Within r2SCAN, ErScZr₂Ru₄ [P4mm] is found to have a ΔEf of -0.66 eV atom⁻¹.